DFT results

In replacing Ca in monoclinic Ti3Ca2O8 (space group C2/m) (1 in 8) was studied in HSE06, where its calculated widest gap near the Fermi level equals 4.322 eV and its calculated gap between filled and empty levels equals 0.000 eV.
Within r²SCAN, a (101)-oriented tetragonal Ga3PdIr2 surface (space group P4/mmm) (5.6 Å film) is found to have a surface energy of 1.73 J/m2.